DFT results

compound; symmetry; case; theory; remark; result
β-CdAu; -; biaxial ε∥ = +1%, (110) plane; r2SCAN meta-GGA; -; "electronic density of states near the Fermi level (within about 0.2 eV) 0.238 states/eV per atom; average Fermi velocity 15.73 10⁵ m/s; ΔE vs. the undeformed cell 1.735 meV/atom; ⟨σ∥⟩ (tension positive) 1.595 GPa"
Ga3Sb2As; No. 119; -; DFT (PBEsol); -; V/N 27 Å^3/atom
Ti3WCN3; No. 156; uniaxial strain ∥ [11-20]: +1%; GFN1-xTB (tight binding); -; "ΔE vs. the undeformed cell 1.386 meV/atom; longitudinal stress in uniaxial tension (+) or compression (−) 4.074 GPa"
aluminum iodide (AlI3); -; free-standing 2D crystal, biaxial strain ε∥ = +2%; r2SCAN meta-GGA; -; ionisation energy 6.6 eV
barium tin sulfide (BaSn2S3); No. 63; -; PET-OMat-S (machine-learned potential); without LO-TO splitting; highest Γ-point phonon frequency 271 cm⁻¹
SiSn; P63mc; -; DFT (PBE); -; V/N 28 Å^3/atom
Zr3Ge3N8; No. 166; -; PET-OMat-S (machine-learned potential); -; lowest Γ-point phonon frequency excluding acoustic modes (imaginary reported as negative) 88.36 cm⁻¹
HfRu2NiSi4; Pm; -; r2SCAN meta-GGA; -; V/N 14 Å^3/atom
Zr3Nb2WN6; Cmmm; -; DFT (PBE); doubtful: it includes the strain energy of another functional's geometry; ΔEf -1.2 eV atom⁻¹
Al3B5As8; No. 25; -; DFT-LDA; -; theoretical direct gap Eg,dir 0.879 eV
Ru4GeSi3; R3; on the lattice of Co4GeSi3; DFT (PBE); -; "mean NN distance 2.319 Å; average distance from the Ru site to its 13 nearest neighbors 2.565 Å"
vanadium niobium oxide (VNbO4); No. 65; biaxial ε∥ = +1.6%, (001) plane; DFT (PBE); -; "electronic density of states near the Fermi level (within about 0.2 eV) 0.508 states/eV per atom; spin polarization near the Fermi level 79.46 %; largest local spin magnetic moment μ_spin 1.458 Bohr magnetons"
lanthanum copper silicide (LaCu2Si2); No. 139; uniaxial strain ∥ [110]: +4.5%; r2SCAN meta-GGA; -; "electronic density of states near the Fermi level (within about 0.2 eV) 0.280 states/eV per atom; ΔE vs. the undeformed cell 13.40 meV/atom; longitudinal stress in uniaxial tension (+) or compression (−) 5.646 GPa"
ordered ScIn0.5Ga0.5O3; No. 146; -; SCAN; -; directionally averaged hole effective mass (harmonic mean) 1.835 m_0
lanthanum iron aluminum oxide (La3FeAl2O9); No. 123; -; revPBE; doubtful: the k-mesh, or the interpolation on it, may be too coarse; magnetic moment per atom 0.2 μB/atom
calcium lead hydride (Ca2PbH6); No. 164; -; DFT (PBE); -; ΔEf -0.2 eV atom⁻¹